crystal	symmetry	system	functional	average distance between Br and its 3 nearest neighbours [Å]
triclinic Br1 Cl1 O4 Sb2 Sr2	P-1	2:2 superlattice	DFT-HSE06	3.137